orthorhombic tin sesquiselenide [#62]
functional: r²SCAN+rVV10
electron effective mass m*: 0.56 mₑ

orthorhombic sodium tetrachloroberyllate [#62]
functional: DFT-r2SCAN
electron effective mass m*: 0.46 mₑ

AuRhF6 [R-3]
functional: DFT-r2SCAN
electron effective mass m*: 2.30 mₑ

Péligot's salt (potassium trioxochlorochromate)
functional: DFT-r2SCAN
electron effective mass m*: 12.00 mₑ

Li3Sm2YTe6 [C2/m]
functional: r²SCAN+rVV10
electron effective mass m*: 0.39 mₑ

orthorhombic Mg₂InNbN₄ [#31]
functional: DFT-r2SCAN
electron effective mass m*: 1.30 mₑ

cubic Cu₃B₇O₁₃I [#219]
functional: DFT-r2SCAN
electron effective mass m*: 42.00 mₑ

rhombohedral Ga₃O₃N [#166]
functional: DFT-r2SCAN
electron effective mass m*: 0.25 mₑ

rhombohedral Cs₆NpO₆ [#148]
functional: DFT-r2SCAN
electron effective mass m*: 1.50 mₑ

In2VBr5 [Fmm2]
functional: r²SCAN+U+rVV10
electron effective mass m*: 34.00 mₑ

monoclinic ZrSnS₄ [#12]
functional: r²SCAN+rVV10
electron effective mass m*: 0.48 mₑ

triclinic C₇H₆N₆O₆ [#2]
functional: r²SCAN+rVV10
electron effective mass m*: 9.70 mₑ

trigonal SrPdV₂O₈ [#164]
functional: DFT-r2SCAN
electron effective mass m*: 10.00 mₑ

triclinic (NH₄)₂Zn₂P₆O₁₈·8H₂O [#2]
functional: r²SCAN+rVV10
electron effective mass m*: 0.51 mₑ

monoclinic ZnNiSi₂O₆ [#15]
functional: r²SCAN+U
electron effective mass m*: 0.51 mₑ

monoclinic Ca₂FeN₂ [#12]
functional: DFT-r2SCAN
electron effective mass m*: 1.10 mₑ

Tl4TiS4 [P21/c]
functional: r²SCAN+rVV10
electron effective mass m*: 4.70 mₑ

orthorhombic Ba₂ZnSe₃ [#62]
functional: r²SCAN+rVV10
electron effective mass m*: 0.47 mₑ

monoclinic thulium triiodide [#12]
functional: r²SCAN+rVV10
electron effective mass m*: 0.77 mₑ

monoclinic Rb₂NdPuTe₄ [#10]
functional: r²SCAN+rVV10
electron effective mass m*: 15.00 mₑ

Ba3CaSe4 [P4/mmm]
functional: r²SCAN+rVV10
electron effective mass m*: 0.45 mₑ

MnInZrF7 [Cmcm]
functional: r²SCAN+U
electron effective mass m*: 1.20 mₑ

rhombohedral AgRuF₆ [#148]
functional: DFT-r2SCAN
electron effective mass m*: 6.50 mₑ

monoclinic sodium hydrazinidoborane [#14]
functional: DFT-r2SCAN
electron effective mass m*: 1.40 mₑ